Q: What does HSE06@PBE give for the (1 0 0) surface of WMgSr2O6 in I4/m (8.2 Å film)?
A: The electron affinity is 2.85 eV.

Q: What does DFT-LDA give for the (0 1 0) surface of SnGe2N4 in P21/m (6.4 Å film)?
A: The electron affinity is 5.52 eV.

Q: What does DFT (PBE) give for the (0 0 1) surface of pyrite-type RuTe2 (12.9 Å film)?
A: The electron affinity is 4.50 eV.

Task: estimate the HSEsol result for the (11-20) surface of ordered AlP0.5As0.5 in R3m (9.9 Å film).
Answer: electron affinity 4.49 eV